Computed values

At the r2SCAN meta-GGA level, GeBi4Te7 in P-3m1 shows a mean electron effective mass of 0.13 m_e. When it is measured, the electron mass is 0.27 m_e (conductivity mass, strongly degenerate n-type, reflectivity). According to GGA-PBE, lanthanum niobate in I4_1/a (under biaxial strain of +1.5% in the (001) plane, other dimensions fixed) has a lowest optical phonon at the zone centre (negative if imaginary) of 98.47 cm⁻¹. At the CHGNet 0.3.0 (machine-learned potential) level, LaRu3Si2 in P6/mmm (remark: without LO-TO splitting) shows a highest zone-center phonon frequency of 334 cm-1. According to PET-OMAD-S (machine-learned potential), SrCaNCl in R3m has a bulk modulus of 55 GPa. According to PET-OMAD-S+D3(BJ) (machine-learned potential), ordered Sb2S1.5Se1.5 in P2/m (remark: without LO-TO splitting) has a highest zone-center phonon frequency of 270 cm-1. At the GGA-PBEsol level, V2WNb2C5 in R-3m (+2% biaxial strain parallel to (0001)) shows a strain normal to the (0001) plane of -1.682 %. At the DFT-LDA level, germanium ditelluride in P3_221 shows a volume of 29.9 Å³/atom. According to GGA-PBEsol, PtNiCo2 in C2/m has a volume of 11.7 Å³/atom. At the PET-OMat-S (machine-learned potential) level, YSc4GaN6 in P4mm (remark: without LO-TO splitting) shows a highest zone-center phonon frequency of 612 cm-1. At the PET-OMat-S (machine-learned potential) level, Fe6GaSn in P-6m2 shows a lowest optical phonon at the zone centre (negative if imaginary) of 117.4 cm⁻¹. At the GGA-PBE level, In4Sn in C2/m (-0.75% biaxial strain in the (001) plane) (remark: doubtful) shows an energy relative to the unstrained cell of 1.235 meV/atom. At the WC level, NaCl-type cadmium telluride shows a density of states within about 0.2 eV of the Fermi level of 0.437 states/eV per atom and a mean Fermi velocity of 5.897 10⁵ m/s. According to PET-MAD-S 1.6 (machine-learned potential), NaLiB2F8 in Amm2 has a formation energy of -3.18 eV/atom. According to GGA-PBE, W2TeO9 in Cmmm (+1.5% shear deformation between [001] and [010]) (remark: doubtful) has a hole mass (harmonic mean over directions) of 1.705 m_e. At the PBE+D3 level, In2NSb in P3m1 (remark: doubtful) shows a mean Fermi velocity of 4.524 10⁵ m/s. According to DFT-LDA, MoCoSi in P-62m (+1.5% [11-20] uniaxial strain, lateral dimensions fixed) has a calculated band gap of 0.00 eV.